Calculated properties

crystal	system	theory	remark	breaking Si-H bond distance at the TS [Å]	abs(ν_imag) at the TS, rigid slab [cm⁻¹]	Q_ads^TS (Bader, net) [e]	ZPVE correction to the forward barrier height [eV]
elementary step Si2H6* → SiH3SiH2* + H* on Si-covered Ru(0001) with 11.8 preadsorbed Si atoms per nm²	1.02 nm² cell	rev-vdW-DF2	the layer has a lower arrangement that the search missed	1.65	121	-0.13	-0.06